Simulation summary

Al6BP7 (space group R3m) / r2SCAN / cell parameter a 3.786 Å / c 65.30 Å / density 2.394 g/cc / mean nearest-neighbor separation 2.282 Å
CdCN2 (cadmium carbodiimide) (space group R-3m) / PBEsol (remark: doubtful) / hole conductivity effective mass (directional harmonic mean) 0.819 mₑ
In2AlBP4 (space group Amm2) / PET-MAD-S 1.6 (machine-learned potential) / heat of formation -0.24 eV per atom
TiFe3Al2 (space group P4/mmm) / PBEsol+SOC / total magnetic moment per atom 0.22 μB/atom
Ca2RuRhO6 (space group C2/m) / mBEEF (remark: doubtful: the cells may be in different spin or electronic states, so their differences needn't come from the stated change) / heat of formation -2.00 eV per atom
IF5 (iodine(V) fluoride) (space group Cmc21), +3% biaxial strain in the (001) plane, other dimensions held / HSE06+D3 / calculated Eg^dir 6.685 eV / E_strain 0.102 meV/atom / mean in-plane stress σ∥ (positive = tensile) 0.438 GPa
MgNi2Ga (space group Fm-3m) / SOGGA / average volume per atom 12.4 Å3/atom
Cs2PbF6 (space group Fm-3m) / TM (remark: doubtful) / hole conductivity effective mass (directional harmonic mean) 6.059 mₑ